Simulation summary

r2SCAN run on amorphous In-Ga oxide (In:Ga = 2:1), In atom (bonded to 6 O at 2.09 to 2.58 Å), defect-free, quenched sample 6 (remark: such values missed their lab check, which had only other elements; a learned potential made the glass) finished: indium-115 quadrupolar coupling C_Q = 249 MHz, quadrupolar asymmetry = 0.76
LAK on r²SCAN geometries run on amorphous In-Ga-Zn oxide (In:Ga:Zn = 2:3:1), In atom (bonded to 6 O; 3.97 Å from the defect) at an O vacancy holding two H (charge 0; as two H on metals; the missing O was bonded to 2 In and 1 Ga; nearest metals Ga at 1.8 Å, In at 2.1 Å, In at 2.5 Å, Ga at 3.0 Å and Zn at 3.0 Å) (remark: such values missed their lab check, which had only other elements; a learned potential made the glass) finished: indium-115 quadrupolar coupling C_Q = -113 MHz
LAK on r²SCAN geometries run on a-InZnO (In:Zn = 5:1), In atom (bonded to 6 O; 2.81 Å from the defect) at interstitial H (charge +1; as a hydroxyl; nearest metals In at 2.6 Å, In at 2.7 Å, In at 2.7 Å, In at 2.8 Å and In at 2.8 Å) (remark: such values missed their lab check, which had only other elements; a learned potential made the glass) finished: indium-115 quadrupolar coupling C_Q = -138 MHz
HSE06 on r²SCAN geometries run on non-crystalline In–Ga–Zn oxide with [In]:[Ga]:[Zn] = 10:1:1, In atom (bonded to 6 O; 3.96 Å from the defect) at interstitial H (charge -1; as H on metal; nearest metals In at 1.8 Å, Zn at 2.2 Å, In at 2.8 Å, In at 3.2 Å and In at 3.2 Å) (remark: such values missed their lab check, which had only other elements; a learned potential made the glass; usually not the lowest form at this charge; includes a lasting rearrangement of the glass) finished: indium-115 quadrupolar coupling C_Q = 282 MHz
LAK on r²SCAN geometries run on a-InZnO (In:Zn = 1:2), In atom (bonded to 6 O; 2.61 Å from the defect) at interstitial H (charge +1; as a hydroxyl; nearest metals Zn at 2.3 Å, In at 2.5 Å, In at 2.6 Å, In at 2.8 Å and In at 2.9 Å) (remark: such values missed their lab check, which had only other elements; a learned potential made the glass) finished: indium-115 quadrupolar coupling C_Q = 74 MHz
r2SCAN run on amorphous In-Ga oxide (In:Ga = 3:1), In atom (bonded to 6 O; 3.07 Å from the defect) at an O vacancy holding two H (charge +2; as one H on metal and a hydroxyl; the missing O was bonded to 3 In and 1 Ga; nearest metals In at 2.1 Å, Ga at 2.2 Å, In at 2.2 Å, In at 2.5 Å and In at 3.4 Å) (remark: such values missed their lab check, which had only other elements; a learned potential made the glass) finished: indium-115 quadrupolar coupling C_Q = -191 MHz, quadrupolar asymmetry = 0.86
r2SCAN run on amorphous InGaZnO4 of low density (5.53 g/cm³), In atom (bonded to 5 O and 1 H; to 6 O without the defect; 1.89 Å from the defect) at an O vacancy holding one H (charge -1; as H on metal; the missing O was bonded to 3 In and 1 Zn; nearest metals Zn at 2.1 Å, In at 2.3 Å, In at 2.5 Å, In at 2.5 Å and In at 2.8 Å) (remark: such values missed their lab check, which had only other elements; a learned potential made the glass; it may ionize in a larger cell; metals trap two of the electrons, and in HSE06 such forms are almost never as stable as charge +1; the sign means little, as η is near 1) finished: indium-115 quadrupolar coupling C_Q = -103 MHz, quadrupolar asymmetry = 0.94
HSE06 on r²SCAN geometries run on amorphous In-Zn oxide (In:Zn = 1:1), In atom (bonded to 5 O; 3.93 Å from the defect) at interstitial H (charge -1; as H on metal; nearest metals Zn at 1.6 Å, In at 2.0 Å, In at 2.7 Å, Zn at 2.7 Å and Zn at 2.8 Å) (remark: such values missed their lab check, which had only other elements; a learned potential made the glass; usually not the lowest form at this charge; includes a lasting rearrangement of the glass; the sign means little, as η is near 1) finished: indium-115 quadrupolar coupling C_Q = 194 MHz
HSE06 on r²SCAN geometries run on a-InGaO (In:Ga = 1:1), In atom (bonded to 4 O; 3.51 Å from the defect) at an O vacancy (charge 0; the missing O was bonded to 1 In and 2 Ga; nearest metals Ga at 1.5 Å, Ga at 1.7 Å, In at 2.3 Å, In at 3.5 Å and In at 3.6 Å) (remark: such values missed their lab check, which had only other elements; a learned potential made the glass) finished: indium-115 quadrupolar coupling C_Q = 339 MHz
HSE06 on r²SCAN geometries run on a-InZnO (In:Zn = 2:1), In atom (bonded to 5 O and 1 H; to 6 O without the defect; 2.27 Å from the defect) at an O vacancy holding one H (charge +1; as H on metal; the missing O was bonded to 4 In; nearest metals In at 1.9 Å, In at 2.4 Å, In at 2.4 Å, In at 2.8 Å and Zn at 3.5 Å) (remark: such values missed their lab check, which had only other elements; a learned potential made the glass) finished: indium-115 quadrupolar coupling C_Q = 282 MHz
r2SCAN run on amorphous In-Ga-Zn oxide (In:Ga:Zn = 3:1:2), In atom (with a share of the trapped electrons; neighbours O at 2.09, 2.14 and 2.19 Å; nearest metal Ga at 3.04 Å; 4.76 Å from the defect) at an O vacancy holding one H (charge -1; as H on metal; the missing O was bonded to 1 In and 2 Zn; nearest metals Zn at 1.8 Å, Zn at 2.0 Å, In at 2.1 Å, In at 3.3 Å and Ga at 3.4 Å) (remark: such values missed their lab check, which had only other elements; a learned potential made the glass; it may ionize in a larger cell; metals trap two of the electrons, and in HSE06 such forms are almost never as stable as charge +1) finished: indium-115 quadrupolar coupling C_Q = -270 MHz, quadrupolar asymmetry = 0.57
HSE06 on r²SCAN geometries run on non-crystalline In–Ga–Zn oxide with [In]:[Ga]:[Zn] = 3:1:1, In atom (bonded to 6 O; 2.45 Å from the defect) at interstitial H (charge +1; as a hydroxyl; nearest metals Zn at 2.2 Å, In at 2.4 Å, In at 2.6 Å, Ga at 2.6 Å and In at 2.9 Å) (remark: such values missed their lab check, which had only other elements; a learned potential made the glass) finished: indium-115 quadrupolar coupling C_Q = 173 MHz